With HSE06, of the electrons alone, at long wavelengths, we obtain for LaAsO4 (space group I4_1/amd) an optical anisotropy Δn of 0.106 and a refractive index n of 1.789.
With r²SCAN, of the electrons alone, at long wavelengths, we obtain for WSb2O6 (space group P21/c) an optical anisotropy Δn of 0.203 and a refractive index n of 2.327. In experiments on WSb2O6 (tungstibite, P21212), the refractive index is 2.4 (single crystal, at 589 nm, middle principal value).